First-principles data

1. AgAuK<sub>2</sub>S<sub>2</sub> [C2/c]: PBEsol magnetization M 0.00 Bohr magnetons per atom
2. Zr3Cu4Si6 [I4/mmm]: PBE magnetization M 0.00 Bohr magnetons per atom
3. Tl-1212 Ba<sub>2</sub>Cu<sub>2</sub>O<sub>7</sub>TlY: r²SCAN magnetization M 0.00 Bohr magnetons per atom
4. O<sub>7</sub>P<sub>2</sub>Rh [P2<sub>1</sub>]: r²SCAN magnetization M 0.00 Bohr magnetons per atom
5. GeMoSb [Pmmn]: r²SCAN magnetization M 0.00 Bohr magnetons per atom
6. Cl<sub>3</sub>TiTl [P-1]: r²SCAN+U magnetization M 0.00 Bohr magnetons per atom
7. Bi<sub>2</sub>K<sub>2</sub>LiNa<sub>3</sub> [Pn-3m]: PBE magnetization M 0.00 Bohr magnetons per atom
8. Ca<sub>3</sub>Ga<sub>2</sub>Ge<sub>4</sub>Ru<sub>6</sub> [I4/mmm]: r²SCAN magnetization M 0.00 Bohr magnetons per atom
9. CrO<sub>3</sub>Yb [Pnma]: r²SCAN magnetization M 0.00 Bohr magnetons per atom
10. KrXe [Fm-3m]: PBE magnetization M 0.00 Bohr magnetons per atom
11. AuTl2As [Cmcm]: r²SCAN+rVV10 magnetization M 0.00 Bohr magnetons per atom
12. YPtP [P-6m2]: r²SCAN magnetization M 0.00 Bohr magnetons per atom